{"formula": "Cs2ClBr", "sg": "R-3m", "case": "(10-10) surface, 8.9 Å film", "xc": "DFT-PBE", "γ_surf [J/m2]": 0.2}
{"formula": "rock-salt SrS", "sg": "Fm-3m", "case": "P_S, 1 in 27", "xc": "DFT-PBEsol", "energy of substitution [eV]": 3.6}
{"formula": "SnSiO4", "sg": "Cmmm", "case": "(010) slab, 6.4 Å film", "xc": "DFT-PBEsol", "electron affinity [eV]": 5.9}
{"formula": "C15 HfZn2", "sg": "Fd-3m", "case": "Ti_Hf, 1 in 8", "xc": "vdW-DF-cx", "remark": "doubtful", "density of states within about 0.4 eV of the Fermi energy [states/eV per atom]": 0.907}
{"formula": "rock-salt YS", "sg": "Fm-3m", "case": "(001) surface, 10.9 Å film", "xc": "DFT-PBEsol", "γ_surf [J/m2]": 0.7}
{"formula": "MgCdZnO3", "sg": "P3m1", "xc": "DFT-PBEsol", "calculated largest eigenvalue gap in the neighborhood of the Fermi level [eV]": 0.478, "calculated highest occupied to lowest unoccupied eigenvalue gap [eV]": 0.478}
{"formula": "Ga7AlSb3As5", "sg": "Pm", "xc": "PET-MAD-S 1.6 (machine-learned potential)", "formation enthalpy [eV/atom]": -0.4}
{"formula": "Ge4SSeTe2", "sg": "Pm", "case": "neutral Te-on-Se antisite, under -1.5% of biaxial strain in the (010) plane (on the ordered crystal's own axes), 32-atom cell, from the pure elements", "xc": "PET-OMat-S (machine-learned potential)", "ΔEf [eV]": 0.4}